Calculated properties

Q: What does vdW-DF-cx give for ordered PtS₀.₅Se₁.₅ (space group Pm, monoclinic)?
A: The volume is 20 Å³/atom.